Computed values

Bi4K3Te8 (space group P-3m1), compare: mixture
functional: PBE
DFT-PBE atomic volume: 37.47 A^3/atom
formation energy ΔEf at the Perdew–Burke–Ernzerhof level: -0.498 eV per atom